{"formula": "Ta2AlC", "sg": "P63/mmc", "case": "Ir substituting for C", "xc": "r²SCAN", "Ir magnetic moment [Bohr magnetons]": 0, "V_rel [Å^3]": 24.7, "minimum Ir-Ta distance [Å]": 2.32, "minimum Ir-Al distance [Å]": 2.89}